DFT results

| Compound | Symmetry | Case | Method | Remark | Electron affinity [eV] |
|---|---|---|---|---|---|
| SrAuBi | F-43m | (110) surface, 10.0 Å film | DFT-LDA | - | 2.84 |
| InGaTe3 | C2 | (100) surface, 6.4 Å film | r2SCAN meta-GGA | - | 4.76 |
| Ag2MgS4Si | I-42m | (100) face, slab thickness = 13.7 Å | DFT (PBEsol) | - | 5.18 |
| Ge2NbO6Y | Amm2 | (010) face, slab thickness = 9.3 Å | DFT (PBEsol) | - | 3.54 |
| Ca2O6PbSn | P2_1/c | (010) face, slab thickness = 8.7 Å | DFT (PBEsol) | - | 5.26 |
| AgBSe2 | - | neutral Ag antisite on the Se site (3-fold site) in a sheet, 32 atoms per supercell | HSE06 hybrid DFT | doubtful | 3.85 |
| LiNaTe2Zn | P3m1 | (11-20) face, slab thickness = 13.3 Å | r2SCAN+SOC | - | 3.02 |
| Hf2ZrS2Se4 | - | neutral S-on-Se antisite (next to 2 Hf and 1 Zr) in a sheet, 27-atom cell | DFT (PBEsol) | - | 5.16 |
| CuMnBiSe3 | P21/m | (001) surface, 16.5 Å film | HSE06 hybrid DFT | not the ground state | 4.85 |
| Ba2PdSe | R-3m | (11-20) face, slab thickness = 9.1 Å | DFT (PBEsol) | - | 2.55 |
| CsPbCl2Br | P4/mbm | (101) surface, 9.4 Å film | DFT (PBEsol) | - | 2.85 |
| InKS | Cmcm | (001) face, slab thickness = 9.0 Å | DFT-LDA | - | 2.82 |
| Na2O6TeTi | R-3 | (11-20) face, slab thickness = 8.1 Å | DFT (PBEsol) | - | 4.91 |
| Cu2S3Zr | - | 2D slab | r2SCAN+D3(BJ) | - | 4.61 |
| indium orthotantalate (InTaO4) | C2/m | (001) face, slab thickness = 13.2 Å | DFT (PBEsol) | - | 6.01 |
| Pt3TeS4Se | R3 | sheet, 1 layer | rMS-RPBEl | doubtful | 3.66 |
| IrKS2 | R3m | (11-20) face, slab thickness = 12.9 Å | DFT (PBEsol) | - | 3.02 |
| As2BeGe | I-42d | (110) face, slab thickness = 15.3 Å | r2SCAN meta-GGA | - | 4.72 |
| Cd3Zn2Se2Te3 | Imm2 | (100) surface, 8.7 Å film | HSE06 hybrid DFT | - | 3.64 |
| MgZnSi2O6 | C2/c | (001) surface, 7.4 Å film | HISS | - | 2.74 |
| InGa2B2P5 | R3m | (11-20) surface, 3.6 Å film | r2SCAN+D3(BJ)-ATM | - | 3.90 |
| antifluorite Rb2O | Fm-3m | (110) surface, 4.7 Å film | DFT (PBEsol) | - | 1.22 |
| cadmium metagermanate (CdGeO3) | C2/c | (001) face, slab thickness = 10.5 Å | mBEEF | - | 5.01 |
| Sb2Sr2Te | I4/mmm | (101) face, slab thickness = 8.3 Å | r2SCAN meta-GGA | - | 2.42 |
| Al2Ge4Sr3 | C2/m | (110) face, slab thickness = 3.9 Å | r2SCAN+D3(BJ) | - | 2.68 |
| AsGaRa | P3m1 | (11-20) face, slab thickness = 10.9 Å | SG4 | - | 2.78 |
| AlAs3Ga2 | Cc | (010) face, slab thickness = 10.4 Å | HISS+SOC | - | 3.60 |
| Cl3IPdRb2 | Amm2 | (110) face, slab thickness = 6.2 Å | HSE06 hybrid DFT | - | 3.40 |
| AcBLi2S4 | I-42m | (100) face, slab thickness = 12.6 Å | r2SCAN meta-GGA | - | 3.82 |
| F2OPt | - | substitutional Cl on the F site (2-fold site) in a sheet, substitution level 1/16 | N12-SX | doubtful | 7.27 |
| AgP2ScSe6 | P-31c | 2D slab, 1-layer slab | HSE06+D3 | - | 3.65 |
| HgZn4S3Te2 | R3m | (11-20) surface, 6.1 Å film | DFT (PBEsol) | - | 3.93 |